Simulation summary

amorphous HfO2 film on amorphous Al2O3, O vacancy (charge 0; 0.5 Å into the amorphous HfO2 from the interface; nearest its centre are Hf at 1.8 Å, Al at 1.8 Å and O at 2.2 Å) in a stack | PBEsol on HSE06 geometries (remark: atoms' shifts narrowly missed their lab check; one small model of the interface) | initial-state Hf 4f binding-energy shift caused by the defect (one atom 1.8 Å from the defect's centre) -0.61 eV | initial-state Al 2p binding-energy shift caused by the defect (one atom 1.8 Å from the defect's centre) -0.52 eV | initial-state O 1s binding-energy shift caused by the defect (one atom 2.2 Å from the defect's centre) 0.40 eV | initial-state Hf 4f binding-energy shift caused by the defect (one atom 2.4 Å from the defect's centre) 0.01 eV | initial-state O 1s binding-energy shift caused by the defect (one atom 2.4 Å from the defect's centre) 0.05 eV | initial-state O 1s binding-energy shift caused by the defect (one atom 2.5 Å from the defect's centre) 0.17 eV
m-HfO2(001) on a-SiO2, O vacancy (charge +1; spin moment 1 μB; 5.9 Å into the monoclinic HfO2 from the interface; nearest its centre are Hf at 2.1 Å, Hf at 2.2 Å and Hf at 2.2 Å) in a stack | PBEsol on HSE06 geometries (remark: atoms' shifts narrowly missed their lab check; one small model of the interface) | initial-state Hf 4f binding-energy shift caused by the defect (one atom 2.1 Å from the defect's centre) 0.27 eV | initial-state Hf 4f binding-energy shift caused by the defect (one atom 2.2 Å from the defect's centre, the lower in value of 2 sorts there) 0.15 eV | initial-state Hf 4f binding-energy shift caused by the defect (one atom 2.2 Å from the defect's centre, the higher in value of 2 sorts there) 0.35 eV | initial-state O 1s binding-energy shift caused by the defect (one atom 2.3 Å from the defect's centre) 0.53 eV | initial-state O 1s binding-energy shift caused by the defect (one atom 2.4 Å from the defect's centre) 0.39 eV | initial-state O 1s binding-energy shift caused by the defect (one atom 2.5 Å from the defect's centre) 0.36 eV